Calculated properties

At the vdW-DF2 level, SrCp2 adsorbed on bare Cu(111) (coverage 1.14 per nm², intact) shows a shortest bond from adsorbate Sr to surface Cu of 3.32 Å.